Computed values

Si-substituted rutile TiO<sub>2</sub> (2 Si_Ti per 8-f.u. cell), single SQS, zero stress, space group Cm, ideal rutile axes with a ≤ b by GGA-PBEsol (remark: not checked against measurements; the cell is polar, so this may be a frozen ferroelectric's response; undoped rutile TiO2 comes out much too soft; includes local shifts around the defects) => ionic polarization from formal charges 2.9 μC/cm²
PhEt adsorbed on Ru(0001), PhEt: ethylbenzene by rev-vdW-DF2 (remark: this method missed its lab check on binding energies) => harmonic free energy of adsorption at 10 Pa (200 °C) -1.29 eV, harmonic free energy of adsorption at 10 Pa (300 °C) -1.00 eV, harmonic free energy of adsorption at 10 Pa (400 °C) -0.72 eV
CH4 adsorbed on bare cubic TaN(100), distorted, coverage 0.65 per nm², intact by rev-vdW-DF2 (remark: the same calculation in r2SCAN+rVV10 missed its lab check; the thin slab distorts; the surface is metastable, as it has a lower form) => adsorption energy (negative if bound) -0.15 eV
gaseous W(SiH2Cl)Cl4 by ωB97M-V//ωB97X-D3(BJ) => ground-state spin multiplicity 2
reaction Co(CH3C(CH2)CH3)Cl* → CoCl* + CH3C(CH2)CH3* on Al/Co-terminated CoAl(110) by r2SCAN+rVV10//rev-vdW-DF2 (remark: the same calculation in rev-vdW-DF2 missed its lab check; the energy of spin polarization is rev-vdW-DF2's; the saddle has no imaginary mode on a rigid slab; the program warned about an electronic state; may be too high, as its change with spin is borrowed; the slab's lower magnetic state isn't used) => activation barrier from the adsorbed reactant 0.83 eV
(3 NH<sub>2</sub> + 1 NH<sub>3</sub>) per 4 top Al atoms on AlN(0001), tetraisopropoxohafnium adsorbed, supercell area 1.00 nm², p<sub>gas</sub> = 10 Pa by transition-state theory on rev-vdW-DF2//r2SCAN+rVV10 (remark: not checked against measurements; crowded by its periodic images; the polar slab has an unscreened field) => log10 of the equilibrium fractional coverage by the intact molecule, ignoring reactions (250 °C) -6.8
gaseous Mo(OH)3, name: trihydroxomolybdenum by B2GP-PLYP-D3(BJ)//ωB97X-D3(BJ) (remark: not checked against measurements; a ground state's spin is unsure) => adiabatic ionization energy 7.42 eV
AlEt3 adsorbed on hydroxylated monoclinic ZrO2(-111), with 4.5 bridging OH per nm², coverage 0.75 × 10¹⁴ cm⁻², molecular state by ωB97M-V//r2SCAN+rVV10 (remark: not checked against measurements; counts from the monomer, though the vapour can be largely dimers; a bond of the surface opens) => adsorption energy (negative if bound) -2.29 eV
Ruddlesden-Popper phase Ca<sub>2</sub>HfO<sub>4</sub>, +2% biaxially strained (001) film, orthorhombic Pbca by DFT-LDA (remark: not checked against measurements) => calculated band gap 4.12 eV
cyclo[C(CH<sub>2</sub>)CHCHCHCHCH]* + O* → cyclo[C(CH)CHCHCHCHCH]* + OH* on Mo(110) by rev-vdW-DF2 (remark: this method missed its lab check) => activation barrier from the separately adsorbed reactants 1.49 eV
Ge, substitutional S impurity (SGe), spin state with total moment 1 μB for defect charge +1 and 0 μB for defect charge 0 by HISS + one-dimensional multiphonon theory with HSE06 coupling (remark: it has rearranged away from the named sites; one vibration describes it poorly; such values missed their lab check badly, and real capture can be far faster) => direct multiphonon capture cross-section at 300 K (hole capture at charge 0) 2.3e-14 cm²
amorphous Ga-Zn-O with Ga:Zn = 5:1, Ga atom (bonded to 5 O; 3.94 Å from the defect) at an O vacancy holding one H (charge -1; as H on metal; the missing O was bonded to 2 Ga and 2 Zn; nearest metals Ga at 1.4 Å, Ga at 1.7 Å, Ga at 2.1 Å, Ga at 3.0 Å and Ga at 3.6 Å) by r²SCAN (remark: such values missed their lab check; a learned potential made the glass; metals trap two of the electrons, and in HSE06 such forms are almost never as stable as charge +1; the sign means little, as η is near 1) => quadrupole coupling C_Q of ⁷¹Ga 13.8 MHz, field-gradient asymmetry η 0.92
Hf–N bond breaking by acid (H<sub>3</sub>O⁺) hydrolysis at an oxidized hafnium nitride surface in water (cluster model: Hf(OH)<sub>3</sub>-NHHf(OH)<sub>3</sub>), 3 additional explicit water molecules, 1 M etchant, hydrolysis by PBE0-D3(BJ)/SMD//B3LYP-D4 (remark: this method missed its lab check; includes the metal's uptake of water; the metal may hold too few waters; forms with a further bridge, which can be much lower, were left out) => Gibbs energy of the reactant complex relative to the separated reactants (25 °C) -156.1 kJ/mol, Gibbs energy of the product complex relative to the separated reactants (25 °C) -218.4 kJ/mol
5-layer stack of WS2 in AbA CaC BcB CaC AcA stacking, site order: bottom to top, uppercase = anion by DFT-LDA (remark: not checked against measurements) => lattice constant (fixed at the lone layer's) 3.131 Å, electrostatic potential step (vacuum above minus below) 79.7 mV, out-of-plane 2D polarization (positive upward) 0.706 pC/m
one Se atom on free-standing monolayer 1H-WS2 with one S vacancy in the upper face, at the transition state for passing through by HSE06-D3(BJ) on r2SCAN+rVV10 geometries (remark: bonds of the sheet break open; the guest pulls one of the sheet's atoms from its place) => calculated gap between the filled and empty levels at Γ (in a periodic sheet of 80 atoms) 0.87 eV
low-density non-crystalline InGaZnO<sub>4</sub> (mass density 5.53 g/cm³), In atom (neighbours O at 2.08, 2.12, 2.12, 2.19, 2.24 and 2.60 Å; nearest metal Ga at 3.12 Å), melt-quench model no. 3, without defects by LAK ΔSCF on r2SCAN geometries (remark: not checked against measurements; a learned potential made the glass) => core-level In 3d binding-energy shift (relative to its element's mean in the defect-free film) 0.23 eV
amorphous In-Ga-Zn oxide (In:Ga:Zn = 2:1:1), O atom (bonded to 2 In and 1 Ga; 3.41 Å from the defect) at an O vacancy (charge +2; the missing O was bonded to 2 In and 1 Ga; nearest metals In at 2.2 Å, Ga at 2.9 Å, Zn at 3.2 Å, In at 3.4 Å and Ga at 3.8 Å) by r²SCAN (remark: not checked against measurements; a learned potential made the glass; without the cell's charged background, about 0.2 eV higher per unit of positive charge; with the core hole its sign may differ) => initial-state O 1s binding-energy shift (relative to its element's mean in the defect-free film) -0.17 eV, initial-state O 1s binding-energy shift (relative to the same atom without the defect) -0.26 eV
monolayer SnS in the SnS-type structure, at +2% strain along the armchair axis with the other axis held, in a form with the polar displacement turned along the zigzag axis, on the polar form's lattice by GGA-PBEsol (remark: not checked against measurements) => energy relative to the polar form 11.45 meV per 4-atom cell
short-circuited TiN(111)/wz-Al<sub>0.67</sub>Sc<sub>0.33</sub>N(0001)/TiN(111) heterostructure with each electrode terminated by its Ti plane, 8 cation planes thick, ordered alloy with zigzag chains of the rarer cation, rock-salt TiN strained to fit the film, abrupt single-domain model, with 1 N added for each outermost cation at its top interface by LDA on r2SCAN+rVV10 geometries (remark: not checked against measurements; the electrode is strained by up to 5.6%; an electrode reconstructed; such voltages were far off in lab checks, mostly with the wrong sign) => built-in voltage (top electron barrier minus bottom, at zero displacement field) 0.84 V
one N atom replacing one O atom in amorphous In-Ga-Zn oxide (In:Ga:Zn atomic ratio 2:2:1), charge +1, as N bonded to an O, with O bonded to Ga at 1.85 Å, In at 2.30 Å, and N bonded to In at 2.13 Å, In at 2.14 Å, In at 2.18 Å by r²SCAN (remark: a learned potential made the glass) => O-N bond length 1.540 Å, highest harmonic wavenumber of the defect's atoms, with the host held 798 cm-1, Bader charge of that O -0.88 e, Bader charge of that N -0.91 e
gas-phase reaction Al(acac)3 + NH3 → Al(NH2)(acac)2 + Hacac, acac: acetylacetonato by ωB97M-V//PBE0-D3(BJ) (remark: not checked against measurements) => reaction enthalpy at 298 K 134.3 kJ/mol, Gibbs energy of reaction at 298 K and 1 bar 114 kJ/mol, Gibbs energy of reaction at 500 K and 1 bar 99 kJ/mol, Gibbs energy of reaction at 700 K and 1 bar 83 kJ/mol
electron-impact ion-pair formation of Pd⁺ and Br⁻ from gas-phase PdBr by ωB97M-V//ωB97X-D3(BJ) (remark: not checked against measurements; includes a large, rough spin-orbit shift) => thermochemical threshold energy at 0 K 7.32 eV
dissociative attachment process e + MoClBr<sub>3</sub> → Cl⁻ + MoBr<sub>3</sub> in the gas phase by CCSD(T)//ωB97X-D3(BJ) (remark: not checked against measurements; some of this molecule's thresholds have a large triples correction) => thermochemical threshold energy at 0 K -0.12 eV
aqueous Zr-O scission with HCl as the etching species (Zr(OH)<sub>2</sub>F-OZr(OH)<sub>3</sub> cluster for ZrO<sub>2</sub>), 3 extra explicit H2O, [preassociated etchant] = 1 M, via initial coordination of the entering group to the metal by ωB97M-V/SMD//B3LYP-D4 (remark: this method missed its lab check; includes the metal's uptake of water; the metal may hold too few waters; forms with a further bridge, which can be much lower, were left out) => electronic energy of the reactant complex relative to the separated reactants -171.8 kJ/mol, electronic energy of the first transition state relative to the separated reactants (Zr-Cl forms) -158.8 kJ/mol, electronic energy of the intermediate relative to the separated reactants (with the bond whole and a new group other than water on the metal) -192.3 kJ/mol, electronic energy of the second transition state relative to the separated reactants (Zr-O breaks) -137.5 kJ/mol, electronic energy of the product complex relative to the separated reactants -153.1 kJ/mol